DFT results

r2SCAN with HSE06 band edges predicts that Pd replacing Zr (Pd_{Zr}) in HfO4Zr in P-1, #2 (ordered alloy, under the most favorable growth conditions for the defect, Δμ_Pd = -0.08 eV and Δμ_Zr = -9.04 eV relative to the elemental phases) (remark: an unsure finite-size correction; not checked against measurements) has a formation energy at the VBM for charge state -4 of 16.10 eV.
r2SCAN with HSE06 band edges gives Bi replacing As (Bi_{As}) in cubic Al3As4In in P-43m, #215 (ordered alloy, under the most favorable growth conditions for the defect, Δμ_Bi = 0 eV and Δμ_As = -0.6 eV relative to the elemental phases) (remark: not converged with the cell's size; not checked against measurements) a formation energy at the VBM for charge state +1 of 0.87 eV.
r2SCAN+rVV10 with HSE06 band edges predicts that B replacing As (B_{As}) in cubic Al4AsSb3 in P-43m, #215 (ordered alloy, under the most favorable growth conditions for the defect, Δμ_B = -0.1 eV and Δμ_As = -1.22 eV relative to the elemental phases) (remark: not checked against measurements) has a formation energy at the VBM for charge state -1 of 2.99 eV, a formation energy at the VBM for charge state -2 of 3.39 eV and a defect formation energy E^f for a mid-gap Fermi level of 1.96 eV.
r2SCAN+rVV10 with HSE06 band edges predicts that Au replacing Mo (Au_{Mo}) in 2H-MoTe2 (at chemical potentials of 0 eV (Au) and 0 eV (Mo) with respect to the elemental reference phases) (remark: not checked against measurements) has a formation energy at the VBM for charge state +1 of 2.96 eV, a formation energy at the VBM for charge state 0 of 3.39 eV, a formation energy at the VBM for charge state -1 of 4.12 eV and a defect formation energy E^f for a mid-gap Fermi level of 3.39 eV.
r2SCAN with HSE06 band edges predicts that Na replacing In (Na_{In}) in tetragonal AlInP2 in P-4m2, #115 (dopant-favourable growth limit, (Δμ_Na, Δμ_In) = (-0.73, -0.47) eV with respect to the elements) (remark: not converged with the cell's size; not checked against measurements) has a formation energy at the VBM for charge state +1 of 2.60 eV.
r2SCAN with HSE06 band edges predicts that Ir replacing Li (Ir_{Li}) in rhombohedral LiNbO3 in R3c, #161 (dopant-favourable growth limit, (Δμ_Ir, Δμ_Li) = (0, -3.08) eV with respect to the elements) (remark: an unsure finite-size correction; not checked against measurements) has a formation energy at the VBM for charge state +6 of -10.81 eV and a formation energy at the VBM for charge state +5 of -10.35 eV.
r2SCAN with HSE06 band edges gives P replacing O (P_{O}) in rhombohedral O6Pb2TiZr in R3m, #160 (at the 9b position, nearest neighbors 1 Zr, 1 Ti and 1 Pb, mean distance 2.19 Å, under the growth conditions that minimize its formation energy, μ_P = -3.52 eV and μ_O = -2.49 eV referenced to the elements) (remark: not checked against measurements) a formation energy at the VBM for charge state +6 of -6.05 eV and a formation energy at the VBM for charge state +3 of 0.03 eV.
HSE06 gives the Fe interstitial (Fe_{i}) in wurtzite BeO in P63mc, #186 (using elemental reference phases for the atomic chemical potentials) (remark: a lower state may be missing; the guest may have taken a host atom's site; a hybrid suits this metal reservoir poorly; not checked against measurements) a formation energy at the VBM for charge state +3 of -2.35 eV, a formation energy at the VBM for charge state +2 of -0.76 eV and a formation energy at the VBM for charge state 0 of 9.93 eV.
r2SCAN with HSE06 band edges predicts that the As interstitial (As_{i}) in cubic S3SeZn4 in P-43m, #215 (alloy with ordered site occupancies, growth conditions best suited to forming the defect, μ_As − μ_As(elemental) = 0 eV) (remark: a lower state may be missing; an unsure finite-size correction; not checked against measurements) has a formation energy at the VBM for charge state +4 of 2.01 eV.
r2SCAN with HSE06 band edges predicts that the Ta interstitial (Ta_{i}) in cubic AlGa3P4 in P-43m, #215 (alloy with ordered site occupancies, growth conditions best suited to forming the defect, μ_Ta − μ_Ta(elemental) = -1 eV) (remark: a lower state may be missing; an unsure finite-size correction; not checked against measurements) has a formation energy at the VBM for charge state +4 of 2.84 eV and a formation energy at the VBM for charge state +3 of 2.91 eV.
r2SCAN with HSE06 band edges gives Ca replacing Mg (Ca_{Mg}) in Al2MgO4 spinel in Fd-3m, #227 (dopant-favourable growth limit, (Δμ_Ca, Δμ_Mg) = (-0.94, -0.46) eV with respect to the elements) (remark: not checked against measurements) a formation energy at the VBM for charge state 0 of 1.19 eV and a defect formation energy E^f for a mid-gap Fermi level of 1.19 eV.
r2SCAN+rVV10 with HSE06 band edges gives Bi replacing As (Bi_{As}) in monoclinic As2Se3 in C2/m, #12 (Wyckoff 4i, first shell of 3 Se, mean neighbour distance 2.47 Å, at the chemical-potential limit most favourable to the defect (Bi: -0.79 eV, As: 0 eV, zero = pure element)) (remark: not checked against measurements) a formation energy at the VBM for charge state 0 of 0.12 eV, a formation energy at the VBM for charge state -2 of 2.26 eV and a defect formation energy E^f for a mid-gap Fermi level of 0.12 eV.